Simulation summary

crystal  symmetry  case  functional  remark  result
tetragonal TaP  I4_1md  free-standing (100) slab, 0.5 nm thick,, [001] transport, 3 ML slab, 300 K  r²SCAN  not checked against measurements; magnetic here, unlike the bulk, perhaps spuriously  ballistic conductance per unit width G/W 1.37 G₀/nm; ballistic conductance per unit cross-sectional area 0.212 ×10¹⁵ S/m²; ratio of ballistic conductance per cross-sectional area to that of the bulk 9.03; σ/σ_bulk in the constant relaxation time approximation with τ = τ_bulk 4.76; relative contribution of the majority spin channel to the total ballistic conductance 67 %
reaction Mo(CH2CHCH2)Cp(CO)2* → Mo(CH2CHCH2)(CO)2* + (Cp)* on Mo(110) precovered with 4.6 H per nm²  -  1.75 nm² of surface per periodic cell  r²SCAN+rVV10//rev-vdW-DF2  the same calculation in rev-vdW-DF2 missed its lab check on clean surfaces' barriers; DFT didn't follow the whole path  E_TS − E(gas-phase reactant) -3.73 eV